Compound  Case  Functional  Remark  Result
pristine NiAl(110)  ordered monolayer of the phosphonic acid C10H6F17O3P (R-PO(OH)2 → RPO3H* + ½ H2, R = 1H,1H,2H,2H-perfluorodecyl), surface density 3.46 molecules per nm², 2 in each cell  rev-vdW-DF2  not checked against measurements  reaction energy per molecule relative to the uncoated surface and gas-phase molecules (negative = favorable) -2.86 eV; grafting energy per unit area from the vapour onto the ungrafted surface (negative = favourable) -9.9 eV/nm²; work function of the bare surface 4.92 eV
clean tantalum (110) surface  ordered monolayer of the carboxylic acid C13H26O2 (R-COOH → RCOO* + ½ H2, R = dodecyl), surface density 5.21 molecules per nm², 2 in each cell  rev-vdW-DF2  not checked against measurements; a carboxylate has bent over, and binds through its carbon too  reaction energy per molecule relative to the uncoated surface and gas-phase molecules (negative = favorable) -4.06 eV; grafting energy per unit area from the vapour onto the ungrafted surface (negative = favourable) -21.2 eV/nm²
bare tetragonal SrTiO3(001), SrO-ended  ordered monolayer of the sulfonic acid C18H38O3S (R-SO3H → RSO3* + H*, R = octadecyl, H* on a surface anion), surface density 2.2 molecules per nm², 2 in each cell  rev-vdW-DF2  not checked against measurements  reaction energy per molecule relative to the uncoated surface and gas-phase molecules (negative = favorable) -4.31 eV; grafting energy per unit area from the vapour onto the ungrafted surface (negative = favourable) -9.5 eV/nm²